Calculated properties

Q: What does HSE06 ΔSCF give for an O atom (bonded to 1 H at 0.96 Å and 2 Hf at 2.15 to 2.25 Å; bonded to the added H; 1.0 Å into the amorphous HfO2 from the interface) at an O vacancy with added NH (charge +6; 0.7 Å into the amorphous In3GaZn2O8 from the interface) in a stack of a-HfO$_{2}$ on a-In$_{3}$GaZn$_{2}$O$_{8}$ (remark: atoms' shifts narrowly missed their lab check; one small model of the interface; includes a wider rearrangement of the stack; atoms move off their sites; the passivant doesn't stay bonded at the defect; a lower structure may be missing)?
A: The defect-induced shift in the O 1s binding energy of the same atom is 3.12 eV.